{"formula": "zinc-blende GaSb", "sg": "F-43m, no. 216", "case": "vacancy-Zn pair (V(Sb)–Zn(Ga)), global-minimum configuration found for each charge state", "xc": "hybrid DFT (HSE06)", "remark": "not checked against measurements", "transition level above valence band (+2/0) [eV]": 0.11, "pressure coefficient of the transition level's height above the valence band (+2/0) [meV/GPa]": -133, "pressure coefficient of the transition level's depth below the conduction band (+2/0) [meV/GPa]": 286}
{"formula": "MgZn7Se8", "sg": "F-43m, no. 216", "case": "Ta atom occupying a Mg lattice site (Ta(Mg)), alloy with ordered site occupancies", "xc": "r2SCAN with HSE06 band edges", "remark": "spin-orbit coupling matters here, and is left out; less sure for a partly filled d or f shell; the host's gap may be too narrow", "transition level above valence band (+2/+1) [eV]": 1.00, "transition level below conduction band (+2/+1) [eV]": 1.50}
{"formula": "wurtzite GaN", "sg": "P63mc", "case": "As on N's site next to B on Ga's site, net spin 0 μB at charge +2 and 1 μB at charge +1", "xc": "HISS", "remark": "this method missed its lab check", "transition level above valence band (+2/+1) [eV]": 0.87, "transition level below conduction band (+2/+1) [eV]": 3.19}
{"formula": "theta-Al2O3", "case": "Ga-F pair (Ga(Al)–F(O)), global-minimum configuration found for each charge state", "xc": "DFT (r2SCAN)", "remark": "the pair may not be bound; not checked against measurements", "transition level above valence band (+1/-1) [eV]": 4.35, "pressure coefficient of the transition level's height above the valence band (+1/-1) [meV/GPa]": 12, "pressure coefficient of the transition level's depth below the conduction band (+1/-1) [meV/GPa]": 33}
{"formula": "diamond-cubic Ge", "case": "In-vacancy complex (V(Ge)–In(Ge)), total spin moment of 1 μB in the -2 charge state and 0 μB in the -3 charge state", "xc": "hybrid DFT (HSE06)", "remark": "it has rearranged away from the named sites; depends on the cell's size", "transition level above valence band (-2/-3) [eV]": 0.59, "transition level below conduction band (-2/-3) [eV]": 0.20}
{"formula": "MgAl2O4 spinel", "sg": "Fd-3m", "case": "Bi on Mg's site", "xc": "DD-RSH-CAM", "remark": "spin-orbit coupling matters here, and is left out; the host's gap may be too wide", "transition level above valence band (+2/+1) [eV]": 3.06, "transition level below conduction band (+2/+1) [eV]": 6.17, "transition level above valence band (+1/0) [eV]": 7.09, "transition level below conduction band (+1/0) [eV]": 2.15, "transition level above valence band (0/-1) [eV]": 7.76, "transition level below conduction band (0/-1) [eV]": 1.47}
{"formula": "BiSbTe3", "sg": "P2/m, no. 10", "case": "Ni interstitial (Ni(i)), alloy with ordered site occupancies", "xc": "r2SCAN+rVV10 with HSE06 band edges", "remark": "an unsure finite-size correction; a lower state may be missing; spin-orbit coupling matters here, and is left out; less sure for a partly filled d or f shell; a charge may not be stable; this method missed its lab check", "transition level above valence band (+2/0) [eV]": 0.12, "transition level below conduction band (+2/0) [eV]": 0.49}
{"formula": "Si2N2O", "sg": "Cmc2_1, no. 36", "case": "Bi atom occupying a Si lattice site (Bi(Si)), global-minimum configuration found for each charge state", "xc": "DD-r2SCAN", "remark": "not checked against measurements", "transition level above valence band (+1/0) [eV]": 2.80, "pressure coefficient of the transition level's height above the valence band (+1/0) [meV/GPa]": 27, "pressure coefficient of the transition level's depth below the conduction band (+1/0) [meV/GPa]": 36}